Calculated properties

A (11-20)-oriented surface of Al2Ag2Co (#160) (t_film = 5.6 Å) was studied in HSE, where its net magnetic moment equals 0.3 μB/atom.
A (11-20)-oriented surface of MnSrF6 (#166) (t_film = 7.1 Å) was studied in PBEsol+U, where its net magnetic moment equals 0.4 μB/atom.